Computed values

Within AM05, SrRuPb2O6 in P21/c is found to have a theoretical bandgap energy of 0.00 eV.
ordered In0.125Ga0.125Al0.75Sb in Cm was studied in DFT-HSE06, where its theoretical bandgap energy equals 1.22 eV.
Within optB86b-vdW, the (010) surface of Sn5S6 in C2/m (11.2 Å film) is found to have a theoretical bandgap energy of 0.55 eV.
In experiments on bulk V3Ir (A15, Pm-3n), the band gap is 0 eV (a metal, no gap). Within DFT-r2SCAN, the (110) surface of V3Ir in Fm-3m (8.4 Å film) is found to have a theoretical bandgap energy of 0.00 eV.
The (11-20) surface of GaAl3As3Sb in P3m1 (10.2 Å film) was studied in DFT-HSE06, where its theoretical bandgap energy equals 1.67 eV.
Within r2SCANh, CuHg2GaTe2S2 in C2 is found to have a theoretical bandgap energy of 0.70 eV.
A (100) slab of CaCu2As2 in P4/nmm (thickness t = 4.1 Å) was studied in HSEsol, where its theoretical bandgap energy equals 0.00 eV.
RhAgP2O8 in C2/m was studied in DFT-PBEsol, where its theoretical bandgap energy equals 0.00 eV.
A (10-10) film of BaCu2Al (approximately 7 Å thick, indexed in the ordered unit cell, with Ag on the outermost Cu sites) was studied in HSE12s, where its theoretical bandgap energy equals 0.00 eV.
A (100) slab of MgZn2S3 in I-4m2 (thickness t = 7.7 Å) was studied in AM05, where its theoretical bandgap energy equals 3.02 eV.
Within HSE12s, the (001) surface of Ti4In2C in I41/amd (12.7 Å film) is found to have a theoretical bandgap energy of 0.00 eV.
A (10-11) slab of LiSnAs in R-3m (thickness t = 10.8 Å) was studied in DFT-HSE06, where its theoretical bandgap energy equals 0.95 eV.